At the rSCAN level, In2Al3As3Sb2 (No. 160) (remark: doubtful: it includes the strain energy of another functional's geometry) shows a ΔE_f of -0.35 eV atom⁻¹.
According to PBEsol, MgZn8 (No. 139) has an average volume per atom of 14.7 Å^3/atom.
According to r²SCAN, WTi4 (C2/m) (on the lattice of WMo4) has a DOS within ~0.2 eV of E_F of 1.260 states/eV per atom.
At the PBEsol level, Ti2TaAlC2 (No. 186) shows an elastic stiffness constant C33 of 327.7 GPa, an elastic stiffness constant C44 of 153.5 GPa, a Poisson's ratio (Hill) of 0.193, a longitudinal wave velocity of the polycrystalline aggregate of 7.263 km s⁻¹, an isotropic aggregate V_S of 4.479 km s⁻¹ and a Debye temperature Θ_D from the average sound velocity of 632.4 K.
According to r2SCAN+D3(BJ), SrCa2F6 (P-31m) has an average volume per atom of 16.6 Å^3/atom.
According to PBEsol, W2IrCuAl2 (No. 22) has a lowest Γ-point phonon frequency excluding acoustic modes (imaginary reported as negative) of 104.6 cm^-1, an EPC constant λ of 0.384 and an electronic mean free path ℓ at room temperature of 5.471 nm.
According to PBEsol on HSE06 bands + SOC, MoN2 (No. 187) (under 16 GPa) has an electron mobility averaged over all directions at room temperature of 843.1 cm²/(V s), a 300 K electron mobility parallel to the basal plane of 975.3 cm²/(V s), a mobility of electrons parallel to the c axis at room temperature of 578.7 cm²/(V s), a direction-averaged hole drift mobility at room temperature of 3425 cm²/(V s), a 300 K ab-plane hole mobility μ_h of 2186 cm²/(V s) and a c-axis hole mobility at room temperature of 5904 cm²/(V s).
At the PBEsol level, BaNiRuGe2 (No. 22) shows an average volume per atom of 19.9 Å^3/atom.
At the r²SCAN level, CaScSe2 (P4/mmm) (on the lattice of CaYSe2) shows a DOS within ~0.2 eV of E_F of 0.491 states/eV per atom, an average band velocity magnitude at E_F of 4.890 10⁵ m/s, an unscreened plasma energy averaged over polarisation directions of 3.737 eV, a basal-plane Drude plasma energy ħω_p of 3.791 eV, a bare c-axis plasma frequency ω_p,c of 3.628 eV and an orientation-averaged ρλ product of 18.74 10⁻¹⁶ Ω m².
According to LDA, Cu2CrS4 (No. 121) has a lowest Γ-point phonon frequency excluding acoustic modes (imaginary reported as negative) of 91.25 cm^-1.
At the PBEsol level, Ti2NbAl5 (Pmmm) (remark: without LO-TO splitting) shows a maximum zone-center phonon frequency (no LO-TO splitting) of 361 cm^-1.
According to r2SCAN+D3(BJ)-ATM, KNa2ZnH5 (No. 71) (biaxial ε_∥ = -0.5%, (001) plane) (remark: without LO-TO splitting) has a maximum zone-center phonon frequency (no LO-TO splitting) of 1332 cm^-1.